Calculated properties

With GGA-PBEsol, we obtain for amorphous solid Ti72Al18N10 (melt-quenched) (remark: one sample is partly crystalline; a learned potential made the glass) a shortest distance from N to the nearest N of 2.58 Å, a shortest distance from N to the nearest Al of 1.96 Å, a shortest distance from N to the nearest Ti of 1.96 Å, a shortest distance from Al to the nearest Al of 2.47 Å, a shortest distance from Al to the nearest Ti of 2.52 Å and a shortest distance from Ti to the nearest Ti of 2.34 Å.